{"formula": "RaTl4Se7", "sg": "#31", "xc": "r2SCAN+rVV10", "E_f [eV per atom]": -0.59}